{"compound": "Hf2 Ir1 Mo1", "space_group": "Fm-3m, No. 225", "method": "r²SCAN", "ΔH_f [eV/atom]": -0.64}
{"compound": "As1 Ga1 S1 Zn1", "space_group": "R3m, No. 160", "method": "r²SCAN", "shallow-donor binding energy in the hydrogenic effective-mass approximation [meV]": 14.9, "hydrogenic donor radius [Å]": 44.1, "ε_static (point-charge screening)": 11.0}
{"compound": "Ba3FeNb2O9", "space_group": "P-3m1", "method": "HSE", "computed band gap [eV]": 1.64}
{"compound": "Al1 B6 O18 Sc1 Sr6", "space_group": "R-3, No. 148", "method": "r²SCAN", "ΔH_f [eV/atom]": -3.14}
{"compound": "HgCdO2", "space_group": "C2/m", "method": "r2SCANh", "net magnetic moment μ [μ_B/atom]": 0.00}
{"compound": "O24 Ti7 Zr5", "space_group": "Pc, No. 7", "system": "Ti-site Ta (Ta_{Ti})", "method": "the study of a defect in HSE06 (with r2SCAN's lattice and size correction)", "E_C − E_D (HSE06) [eV]": 0.83, "min(E_T − E_V, E_C − E_T) for the deepest defect level in HSE06 [eV]": 0.83}
{"compound": "Mo2 Ti2 V1", "space_group": "R-3m, No. 166", "system": "(10-14)-oriented surface", "method": "r²SCAN", "work function [eV]": 3.52}
{"compound": "Li4 N2 Sr1", "space_group": "I4_1/amd, No. 141", "method": "r²SCAN", "incompressibility [GPa]": 57}
{"compound": "C3 Hf2 Ta2", "space_group": "C2/m, No. 12", "system": "(001)-oriented surface", "method": "r²SCAN", "surface energy per unit area [J/m^2]": 2.52}
{"compound": "calcium cyanamide", "space_group": "R-3m, No. 166", "system": "N-site O (O_{N})", "method": "the study of a defect in HSE06 (with r2SCAN+rVV10's lattice and size correction)", "defect acceptor ionization energy E_A − E_V calculated with HSE06 [eV]": 3.18, "min(E_T − E_V, E_C − E_T) for the deepest defect level in HSE06 [eV]": 1.77, "dopant donor ionisation energy from the conduction-band edge calculated with HSE06 [eV]": 1.77}
{"compound": "In1 V7", "space_group": "I4/mmm, No. 139", "method": "r²SCAN", "relative area of the {001} form in the equilibrium morphology [%]": 19.9}
{"compound": "Ag2 Ge1 Hg1 Se2 Te2", "space_group": "C2, No. 5", "system": "Ga in an interstitial position (Ga_{i})", "method": "r2SCAN+rVV10, against HSE06's band edges", "deepest defect level measured from the nearest band edge [eV]": 0.21}